Calculated properties

trigonal Mg2CdZn3Se6 in P3m1, #156
functional: DFT-LDA
density of states within about 0.4 eV of the Fermi level: 0.245 states/eV per atom

Ba3SrMg4 in Im-3m
functional: HSEsol
density of states within about 0.4 eV of the Fermi level: 0.822 states/eV per atom
shear modulus (Hill average): 13.08 GPa
Young's modulus (Hill average): 31.52 GPa
highest zone-centre vibration of the computed cell: 160.3 cm⁻¹
energy of mixing from BaMg and SrMg in the Pmma structure: 6.055 meV/atom
Poisson's ratio (Hill average): 0.205

hexagonal GdCo3Pt2 in P6/mmm, #191
functional: HSE
density of states within about 0.4 eV of the Fermi level: 0.382 states/eV per atom
spin polarisation near the Fermi level: -9.25 %
largest spin moment on one atom: 6.960 μB

Ta3AlC2 MAX phase, at 4 GPa
functional: SCAN
density of states within about 0.4 eV of the Fermi level: 0.167 states/eV per atom